Computed values

At the DFT-r2SCAN level, a Zn atom (bonded to 5 O at 1.94 to 2.31 Å) in a-GaZnO (Ga:Zn = 1:2) (defect-free quenched configuration #3) (remark: such values missed their lab check; a learned potential made the glass; the sign means little, as η is near 1) shows a ⁶⁷Zn C_Q of -20.8 MHz and a quadrupolar asymmetry of 0.94.
At the LAK on r2SCAN geometries level, a Zn atom (bonded to 4 O; 3.34 Å from the defect) at interstitial H (charge -1; as a hydroxyl; nearest metals Zn at 2.3 Å, Zn at 2.5 Å, Zn at 2.7 Å, In at 2.7 Å and In at 2.7 Å) in amorphous In-Zn oxide (In:Zn = 1:3) (remark: such values missed their lab check; a learned potential made the glass; it may ionize in a larger cell; metals trap two of the electrons, and in HSE06 such forms are almost never as stable as charge +1) shows a ⁶⁷Zn C_Q of -24.4 MHz.
At the DFT-r2SCAN level, a Zn atom (bonded to 4 O at 1.91 to 2.50 Å) in amorphous In-Ga-Zn-O (In:Ga:Zn = 1:3:6) (defect-free quenched configuration #6) (remark: such values missed their lab check; a learned potential made the glass) shows a ⁶⁷Zn C_Q of 36.2 MHz and a quadrupolar asymmetry of 0.24.
At the LAK on r2SCAN geometries level, a Zn atom (bonded to 4 O; 3.43 Å from the defect) at an O vacancy holding two H (charge 0; as two H on metals; the missing O was bonded to 2 Ga and 2 Zn; nearest metals Zn at 1.7 Å, Ga at 2.0 Å, Ga at 2.2 Å, Zn at 2.4 Å and Zn at 3.5 Å) in a-GaZnO (Ga:Zn = 2:1) (remark: such values missed their lab check; a learned potential made the glass) shows a ⁶⁷Zn C_Q of 16.7 MHz.
According to DFT-r2SCAN, a Zn atom (bonded to 4 O; 3.38 Å from the defect) at an O vacancy holding one H (charge -1; as H on metal; the missing O was bonded to 2 In and 2 Ga; nearest metals In at 1.6 Å, In at 2.1 Å, Ga at 2.2 Å, Ga at 2.3 Å and Zn at 3.4 Å) in amorphous In-Ga-Zn-O (In:Ga:Zn = 2:3:1) (remark: such values missed their lab check; a learned potential made the glass; metals trap two of the electrons, and in HSE06 such forms are almost never as stable as charge +1) has a ⁶⁷Zn C_Q of 24.9 MHz and a quadrupolar asymmetry of 0.70.
At the LAK on r2SCAN geometries level, a Zn atom (bonded to 4 O; to 5 O without the defect; 2.65 Å from the defect) at interstitial H (charge -1; as a hydroxyl; nearest metals Zn at 2.3 Å, In at 2.5 Å, Zn at 2.6 Å, In at 2.8 Å and In at 2.8 Å) in amorphous In-Ga-Zn-O (In:Ga:Zn = 2:1:3) (remark: such values missed their lab check; a learned potential made the glass; it may ionize in a larger cell; metals trap two of the electrons, and in HSE06 such forms are almost never as stable as charge +1) shows a ⁶⁷Zn C_Q of 35.3 MHz.
At the HSE06 on r2SCAN geometries level, a Zn atom (bonded to 4 O; 3.05 Å from the defect) at interstitial H (charge +1; as a hydroxyl; nearest metals Zn at 2.4 Å, Zn at 2.4 Å, Zn at 2.5 Å, Zn at 2.8 Å and Zn at 2.8 Å) in a-InZnO (In:Zn = 1:5) (remark: such values missed their lab check; a learned potential made the glass) shows a ⁶⁷Zn C_Q of 29.6 MHz.
At the HSE06 on r2SCAN geometries level, a Zn atom (bonded to 3 O and 1 H; to 5 O without the defect; 1.68 Å from the defect) at an O vacancy holding two H (charge 0; as two H on metals; the missing O was bonded to 1 Ga and 3 Zn; nearest metals Ga at 1.6 Å, Zn at 2.1 Å, Zn at 2.2 Å, Zn at 3.0 Å and Zn at 3.5 Å) in amorphous Ga-Zn oxide (Ga:Zn = 1:5) (remark: such values missed their lab check; a learned potential made the glass; includes a lasting rearrangement of the glass) shows a ⁶⁷Zn C_Q of -24.2 MHz.